Computed values

Calculations on the reaction Al(OCH3)2* + F* + Si(CH3)3(OCH3)(g) → Al(OCH3)3* + SiF(CH3)3(g) at a top Al atom (originally bonded to 2 O and 2 F) on amorphous Al2O3 with 7.2 F per nm² (1.11 nm² cell) with HSE06-D3(BJ)//r²SCAN+rVV10 (remark: not checked against measurements; a state may be metastable; one patch of a glass that a learned potential made; the surface is metastable, as it has a lower form) yield a reaction energy of the ligand uptake step of 0.36 eV.